The (10-10) surface of Rh2Co in P-3m1 (9.1 Å film) was studied in r2SCAN meta-GGA, where its average nearest-neighbor distance equals 2.521 angstrom, its film thickness t from the outermost nuclear positions equals 8.234 angstrom and its separation of the closest pair of atoms equals 2.355 angstrom.

Within DFT (PBEsol), InGaS$_2$ in P2$_1$/m is found to have a CBM effective mass of 0.36 m0.

Within HSE06+D3, a 2D sheet of Y$_2$CI$_2$ in P$\bar{3}$m1 (number of layers: 2) is found to have a calculated E$_{gap}$ of 1.18 eV.

Within PET-OMat-S (machine-learned potential), a (010)-oriented surface of Pb$_2$Sn$_2$SeTe$_3$ in C2/m (t$_{film}$ = 4.4 Å) is found to have a surface formation energy of 0.14 J m-2.

Within HSE06 hybrid DFT, a (10$\bar{1}$0)-oriented surface of Cd$_3$SSe$_2$ in P6$_3$mc (t$_{film}$ = 3.7 Å) is found to have a calculated lowest direct band-gap energy E$_{dir}$ of 2.641 eV.

A neutral Sr vacancy defect (Vac$_\text{Sr}$) in Sr$_2$MgZn$_4$Si$_3$ in P$\bar{4}$m2 (30-atom supercell) was studied in DFT-LDA, where its DOS near E$_F$ (about ±0.4 eV) equals 0.302 states/eV per atom.

Pd incorporated on the Fe sublattice (Pd$_\text{Fe}$) in L12 Fe$_3$Ga (1-in-24 replacement) was studied in r2SCAN meta-GGA (remark: doubtful: it includes the strain energy of another functional's geometry), where its ΔE$_{sub}$ equals -0.04 eV.

A (010)-oriented surface of HgTl$_2$SnI$_4$ in C2/m (t$_{film}$ = 11.6 Å) was studied in HSE12s, where its calculated E$_{gap}$ equals 2.31 eV.

Sn incorporated on the Co sublattice (Sn$_\text{Co}$) in Co$_2$C in Pnnm (1-in-16 replacement) was studied in r2SCAN+SOC, where its DOS near E$_F$ (about ±0.4 eV) equals 0.779 states/eV per atom.

Cu$_2$CaSiTe$_4$ in Fmm2 was studied in GAM (remark: doubtful), where its hole effective mass m$_h$* harmonically averaged over directions equals 0.567 m0.

A (010)-oriented surface of In$_5$Al in Cmmm (t$_{film}$ = 13.2 Å) was studied in PET-OMat-S (machine-learned potential) (remark: doubtful: this method may have relaxed the cell to another structure than the given one), where its surface formation energy equals 0.23 J m-2.

A 2D sheet of TaSnSe$_4$ in C2/m (number of layers: 2) was studied in r2SCAN+D3(BJ) (remark: doubtful), where its work function equals 5.37 eV.

A (100)-oriented surface of Mg$_2$Cd$_2$ZnS$_5$ in Imm2 (t$_{film}$ = 8.0 Å) was studied in HSE12s+SOC, where its calculated E$_{gap}$ equals 3.33 eV.

Sr2As in I4/mmm was studied in PBE0, where its calculated highest occupied to lowest unoccupied eigenvalue gap equals 0.425 eV.

Within HISS, Rh$_3$CoNi$_{12}$ in P4/mmm (remark: doubtful: the cell isn't fully relaxed) is found to have a DOS near E$_F$ (about ±0.4 eV) of 0.307 states/eV per atom, a near-E$_F$ spin polarization of -36.49 % and a highest spin moment of any atom of 1.984 μ_B.

A (100)-oriented surface of Sc$_2$ZrO in Cmmm (t$_{film}$ = 9.5 Å) was studied in r2SCAN meta-GGA, where its DOS near E$_F$ (about ±0.2 eV) equals 0.948 states/eV per atom.

ScTi$_7$Ni$_4$ in Cm (dopants on mutually distant sites) was studied in r2SCAN meta-GGA, where its minimum distance between the two scandium atoms equals 4.584 angstrom.

Within HSE06 hybrid DFT, RhNi$_4$ in I4/mmm (remark: doubtful: the run may have ended in a false, metastable or unconverged electronic or spin state) is found to have a total magnetic moment per atom of 0.92 Bohr magnetons per atom.

A neutral P interstitial (P$_\text{i}$) in Na$_3$POS$_3$ in Cmc2$_1$ (32-atom supercell) was studied in revPBE0, where its calculated largest gap near E$_F$ equals 2.654 eV, its calculated highest occupied to lowest unoccupied eigenvalue gap equals 2.654 eV, its total spin magnetic moment of the cell equals 1 μ_B and its highest spin moment of any atom equals 0.253 μ_B.

Sr$_3$MgPd$_3$ in Cmcm was studied in r2SCAN+SOC, where its DOS near E$_F$ (about ±0.4 eV) equals 0.423 states/eV per atom.

Within r2SCAN-L, a neutral Se vacancy defect (Vac$_\text{Se}$) in Pb$_4$S$_2$SeTe in P$\bar{1}$ (32-atom supercell, referenced to the pure elements) (remark: doubtful: it includes the strain energy of another functional's geometry) is found to have a formation energy E$_f$ of 2.46 eV.

In substituting for Mg in MgRhSb in F-43m (1 in 8) was studied in r2SCAN meta-GGA, where its lattice parameter along the a axis equals 6.220 angstrom, its average bond length at the dopant site (4 nearest neighbors) equals 2.672 angstrom and its per-atom volume change ΔV/V$_0$ equals 0.881 %.

A neutral Sc-on-Y antisite (site 2 of 2) in La2Y3ScTe6 in P-1 (36-atom cell) was studied in r2SCAN meta-GGA, where its DOS near E$_F$ (about ±0.4 eV) equals 0.706 states/eV per atom.

A (110)-oriented surface of Rh$_2$AgZn$_3$ in P4/mmm (t$_{film}$ = 8.6 Å) was studied in r2SCAN meta-GGA, where its average nearest-neighbor distance equals 2.564 angstrom, its film thickness t from the outermost nuclear positions equals 6.723 angstrom and its separation of the closest pair of atoms equals 2.493 angstrom.

Within DFT (PBEsol), Ge incorporated on the Co sublattice (Ge$_\text{Co}$) in Mn$_2$CoGa in F$\bar{4}$3m (1-in-8 replacement) (remark: doubtful) is found to have a DOS near E$_F$ (about ±0.4 eV) of 0.715 states/eV per atom, a near-E$_F$ spin polarization of 30.66 %, a total spin magnetic moment of the cell of 15.88 μ_B and a highest spin moment of any atom of 2.638 μ_B.

Within N12, Pd$_2$CuAl$_3$ in P$\bar{3}$m1 is found to have a DOS near E$_F$ (about ±0.4 eV) of 0.232 states/eV per atom.

Within r2SCAN meta-GGA, HgTlInPbBr$_4$ in Cm is found to have a transverse wave speed c$_T$ in a polycrystalline solid of 1.061 km/s and a Debye temperature from elastic wave velocities of 109.0 K.

Within HSE06 hybrid DFT, a (10$\bar{1}$0)-oriented surface of 2H delafossite CuAlO$_2$ (t$_{film}$ = 7.4 Å) is found to have an IP of 5.43 eV.

Within r2SCAN+SOC, the (010) surface of TaWMo2 in Immm (11.2 Å film) is found to have a work function of 4.69 eV.

Within r2SCAN+D3(BJ)-ATM, a (001)-oriented surface of IrIn$_3$ in Cmcm (t$_{film}$ = 8.7 Å) is found to have a work function of 3.99 eV.

Bi incorporated on the Sn sublattice (Bi$_\text{Sn}$) in Ni$_6$SnSe$_2$ in Cm (1-in-4 replacement) was studied in HSE06 hybrid DFT, where its ΔE$_{sub}$ equals 1.30 eV.

ScInCrF$_6$ in C2 was studied in r2SCAN meta-GGA, where its formation enthalpy equals -3.13 eV per atom.